Crystal & Case & Theory & Minimum Cl–N interatomic distance in charge state +1 [angstrom] & Minimum Cl–Al interatomic distance in charge state -1 [angstrom] \\
\hline
wurtzite aluminum nitride & Cl_i defect & HSE06 & 1.68 & 2.07 \\